DFT results

4H-SiC (P63mc), Ti on Si's site next to interstitial C, in its lowest form at each charge by HSE06 (remark: not checked against measurements) → relaxation volume (charge 0) 15.1 Å³, slope of the formation energy with tensile biaxial strain in the (001) plane (charge 0) -540 meV/%, slope of the formation energy with tensile strain under uniaxial stress along [100] (charge 0, minimum over orientations) -261 meV/%, slope of the formation energy with tensile strain under uniaxial stress along [100] (charge 0, maximum over orientations) -118 meV/%
α-quartz SiO2 (P3221), B on Si's site next to interstitial K, in its lowest form at each charge by HSE06 (remark: not checked against measurements) → relaxation volume (charge +1, Fermi level at the valence band top) 35.5 Å³, relaxation volume (charge +1, Fermi level at the conduction band bottom) 52.3 Å³
HfSiO4 (I41/amd), Si on Hf's site next to Si on Hf's site, in its lowest form at each charge by HSE06 (remark: not checked against measurements) → relaxation volume (charge 0) -10.0 Å³, slope of the formation energy with tensile biaxial strain in the (001) plane (charge 0) 77 meV/%, slope of the formation energy with tensile strain under uniaxial stress along [100] (charge 0, minimum over orientations) -136 meV/%, slope of the formation energy with tensile strain under uniaxial stress along [100] (charge 0, maximum over orientations) 209 meV/%
wurtzite AlN (P63mc), Ge on Al's site next to Ge on Al's site, in its lowest form at each charge by r²SCAN (remark: the pair may not be bound; not checked against measurements) → relaxation volume (charge +2, Fermi level at the valence band top) 2.2 Å³, relaxation volume (charge +2, Fermi level at the conduction band bottom) 15.6 Å³, slope of the formation energy with tensile biaxial strain in the (001) plane (charge +2, Fermi level at the valence band top) 179 meV/%, slope of the formation energy with tensile strain under uniaxial stress along [100] (charge +2, Fermi level at the valence band top) 64 meV/%
α-Al₂O₃, Zr-Ge pair (Zr_Al–Ge_Al), charge-state-specific ground-state geometry by r²SCAN (remark: not checked against measurements) → relaxation volume (charge -1, Fermi level at the valence band top) 24.0 Å³, relaxation volume (charge -1, Fermi level at the conduction band bottom) 16.1 Å³
α-GaN, Sn-F pair (Sn_Ga–F_N), charge-state-specific ground-state geometry by r²SCAN (remark: the pair may not be bound; not checked against measurements) → relaxation volume (charge +3, Fermi level at the valence band top) 15.5 Å³, relaxation volume (charge +3, Fermi level at the conduction band bottom) 32.6 Å³, slope of the formation energy with tensile biaxial strain in the (001) plane (charge +3, Fermi level at the valence band top) -428 meV/%, slope of the formation energy with tensile strain under uniaxial stress along [100] (charge +3, Fermi level at the valence band top) -144 meV/%
monoclinic HfO₂, Sn-S pair (Sn_Hf–S_O), charge-state-specific ground-state geometry by HSE06 (remark: not checked against measurements) → relaxation volume (charge +2, Fermi level at the valence band top) 6.6 Å³, relaxation volume (charge +2, Fermi level at the conduction band bottom) 6.7 Å³, slope of the formation energy with tensile biaxial strain in the (001) plane (charge +2, Fermi level at the valence band top) -163 meV/%, slope of the formation energy with tensile strain under uniaxial stress along [100] (charge +2, Fermi level at the valence band top) 3 meV/%